With PBEsol ΔSCF on r²SCAN+rVV10 geometries, we obtain for a Cl atom (in CH3AlCl; bonded to Al, and to Cu of the surface) of reacted AlMe2Cl (split into CH3AlCl (on Cu and O) and CH3O (with O from the slab, with no bond to the surface)) on bare, unpassivated (111) Cu₂O (surface concentration Γ = 0.81 nm⁻²) (remark: its lab check passed, but had no case like this; another termination may be more stable; the surface is metastable, as it has a lower form; other products may be lower) a core-level Cl 2p3/2 binding energy (from the vacuum level of the adsorbate-free surface, calibrated to one measured line) of 204.83 eV.
With RPBE ΔSCF on r²SCAN+rVV10 geometries, we obtain for a Cl atom (in Cl3W; bonded to W, and to W of the surface; one of 2 alike) of the adsorbed product of the step WCl4* → WCl3* + Cl* (earlier: WCl5 dissociates at its bond to Cl) on clean (110) surface of tungsten (surface concentration Γ = 0.88 nm⁻²) (remark: its lab check passed, but had no case like this; the product may have lower forms) a core-level Cl 2p3/2 binding energy (from the Fermi level, calibrated to one measured line) of 198.68 eV.